1. bare W(110) slab, reaction EtI → C2H4* + I* + H* (in which further bonds part too; EtI = iodoethane), 1.13 nm² supercell: r2SCAN+rVV10 (remark: not checked against measurements; other bonds change too) reaction energy (from the separated reactants to the adsorbed products) -4.61 eV
2. bare Ru(0001) slab, reaction [C4H9S]* + HfCp2Cl2 → Cl* + [C4H9S]Hf(C5H5)2Cl (HfCp2Cl2 = dichlorobis(cyclopentadienyl)hafnium) at a full inhibitor layer of butanethiol (bound by BuSH → C4H9S* + ½ H2; 5.7 per nm²), less one molecule per cell,, 1.57 nm² supercell: optB88-vdW//r2SCAN+rVV10 (remark: not checked against measurements) reaction energy (from the separated reactants to the separated products) 1.17 eV
3. the reaction Rh(cyclo[C(CH2)CHCHCHCH])(chd)* → Rh(chd)* + cyclo[C(CH2)CHCHCHCH]* on Rh(211), chd: 1,3-cyclohexadiene: optB88-vdW//rev-vdW-DF2 (remark: this method puts whole depositions too far uphill; a bond is so stretched that an adsorbate may be little more than its pieces) reaction energy (each species adsorbed separately) -0.76 eV
4. the reaction CHCHCHCHC* → CHCHCHC* + CH* on Si-terminated TiSi(210) (axes b < c < a): RPBE//rev-vdW-DF2 (remark: not checked against measurements) reaction energy (each species adsorbed separately) 0.06 eV
5. a-SiO2 with a surface OH coverage of 4.1 per nm², reaction O-H* + HfI4 → O-HfI3* + HI at a full inhibitor layer of butylphosphonic acid (bound by BuPO3H2 + OH* → PC4H10O3* + H2O; 3.4 per nm²), less one molecule per cell,, 1.45 nm² supercell: r2SCAN+rVV10 (remark: not checked against measurements; one patch of a glass that a learned potential made; the slab has a lower form) reaction energy (from the separated reactants to the adsorbed products) -0.64 eV
6. acac-release step BHOC(CH3)(CHC(CH3)(O))* ⟶ acac* + BH* at the Ir(111) surface, acac: acetylacetonate: optB88-vdW//rev-vdW-DF2 (remark: not checked against measurements) reaction energy (each species adsorbed separately) 0.16 eV
7. the reaction Ti(CH3CH(CH3)O)2(NH3)* → Ti(CH3CH(CH3)O)2(NH2)* + H* on N/Ti-terminated TiN(100): RPBE//rev-vdW-DF2 (remark: this method puts whole depositions too far uphill) reaction energy (each species adsorbed separately) -0.22 eV
8. the reaction Mo(PhEt)* → Mo(cyclo[C(CHCH3)CHCHCHCHCH])* + H* on Mo(110), PhEt: ethylbenzene: optB88-vdW//rev-vdW-DF2 (remark: this method puts whole depositions too far uphill) reaction energy (each species adsorbed separately) -0.40 eV
9. the reaction Al(C2H5)2* + TiI4* → Al(C2H5)2I* + TiI3* on Al-terminated Al3Ti(110): optB88-vdW//rev-vdW-DF2 (remark: this method puts whole depositions too far uphill) reaction energy (each species adsorbed separately) 0.04 eV
10. the reaction SiH2F2* → SiHF2* + H* on Ni-terminated δ-Ni2Si(100) (axes b < a < c): r2SCAN+rVV10//rev-vdW-DF2 (remark: not checked against measurements) reaction energy (each species adsorbed separately) 0.10 eV
11. Si0.5Ge0.5(001)-(2×1) at the Si in-plane lattice parameter (ε = −2.0%), otherwise clean, reaction SiH2Cl* → SiH2* + Cl* (decomposition of an adsorbed fragment; the group's Cl moves to a surface Si atom that is three or more bonds from its site, and its Si atom bonds to a surface Ge atom that is two bonds from its site) at the two atoms of one dimer (Si-SiH2Cl and Si-Cl), 2.36 nm² surface cell: r2SCAN+rVV10 (remark: not checked against measurements; a state with two lone dangling bonds may have a lower, spin-polarized form; one random arrangement of the alloy; the reference surface relaxed to a lower form) reaction energy -0.22 eV
12. hydroxylated α-Al2O3(0001) surface (15.3 bridging OH nm⁻²), reaction O-H* + SiMe3(NMe2) → O-SiMe3* + HNMe2 (first ligand exchange), 1.37 nm² surface cell: HSE06-D3(BJ)//r2SCAN+rVV10 (remark: not checked against measurements; the by-product is still bonded) reaction energy (from the separated reactants to the adsorbed products, before desorption) 1.15 eV
13. amorphous silicon oxycarbide with 9% C and no H (modelled as Si42C10O64), reaction Si-O + H2 → Si-H + H-O of one molecule with one Si-O bond, at one 1.7 Å bond picked for a low transition state, with the attacked Si bonded to 3 O and 1 C, and the leaving O to 2 Si at an angle of 125° to the bond: r2SCAN on r2SCAN+rVV10 geometries (remark: the same calculation in r2SCAN+rVV10 missed its lab check on reaction energies; the glass is a bond-switching model) reaction energy (from the free gas and the empty glass, negative if favourable) -0.31 eV
14. elementary step CHCCHC* → CCHCC* + H* at the Al/Ir-terminated (110) surface of IrAl: RPBE//rev-vdW-DF2 (remark: not checked against measurements) reaction energy (each species adsorbed separately) 0.38 eV
15. amorphous Ta2O5 with 4.7 OH per nm², reaction O-H* + MoO2(acac)2 → O-MoO(OH)(acac)2* (MoO2(acac)2 = bis(acetylacetonato)dioxomolybdenum), 1.27 nm² cell: optB88-vdW//r2SCAN+rVV10 (remark: not checked against measurements; one patch of a glass that a learned potential made; the slab has a lower form) reaction energy (from the separated reactants to the adsorbed products) -1.05 eV
16. Mo(PF3)3* → Mo(PF3)2* + PF3* on Si-terminated tetragonal MoSi2(112): r2SCAN+rVV10//rev-vdW-DF2 (remark: this method puts whole depositions too far uphill) reaction energy (each species adsorbed separately) 0.29 eV
17. *MoO(NH2)Cl4 → *MoO(HCl)(NH)Cl3 on β-Mo2N(001) (Mo/N termination): rev-vdW-DF2 (remark: this method puts whole depositions too far uphill) reaction energy (each species adsorbed separately) 1.09 eV
18. the reaction CH3C(O)O* → CH2C(O)O* + H* on Co(0001): optB88-vdW//rev-vdW-DF2 (remark: not checked against measurements) reaction energy (each species adsorbed separately) 0.63 eV
19. Cu(100) with a terrace Br coverage of 1.0 nm⁻², etch step *CuBr + *Br → CuBr2(g) (the Cu is an adatom, and takes Br from the terrace), 1.01 nm² surface cell: RPBE//r2SCAN+rVV10 (remark: not checked against measurements) reaction energy (to the adsorbed products, before desorption) 0.10 eV
20. silicon-rich amorphous SiN:H containing 13 at.% hydrogen (modeled as Si52N56H16), reaction Si-N + HF → Si-F + H-N of one molecule with one Si-N bond, mean of representative bonds, n = 3: PBE0-D3(BJ) on r2SCAN+rVV10 geometries (remark: the same calculation in r2SCAN+rVV10 missed its lab check on reaction energies; the glass is a bond-switching model; many such bonds gave no path; at some sites the attacked bond doesn't fully break) reaction energy (from the free gas and the empty glass, negative if favourable) 0.65 eV
21. reaction Ta((CH3)3CNH)(NH3)* → Ta((CH3)3CNH)(NH2)* + H* on N-terminated ε-TaN(10-11): rev-vdW-DF2 (remark: this method puts whole depositions too far uphill) reaction energy (each species adsorbed separately) -1.45 eV
22. the reaction cyclo[C(CH2)CHCHCHCH]* + O* → cyclo[C(CH2)CCHCHCH]* + OH* on Pt(111): RPBE//rev-vdW-DF2 (remark: not checked against measurements) reaction energy (each species adsorbed separately) 0.83 eV
23. reaction Ru(dmbd)(CO)3* → Ru(CO)3* + dmbd* on Ru/Si-terminated CsCl-type RuSi(110), dmbd: 2,3-dimethylbutadiene: r2SCAN+rVV10//rev-vdW-DF2 (remark: this method puts whole depositions too far uphill) reaction energy (each species adsorbed separately) -1.83 eV
24. reaction Al(acac)I* → AlI* + acac* on Al-terminated θ-CuAl2(001), acac: acetylacetonate: optB88-vdW//rev-vdW-DF2 (remark: this method puts whole depositions too far uphill; the surface itself rearranges) reaction energy (each species adsorbed separately) 0.51 eV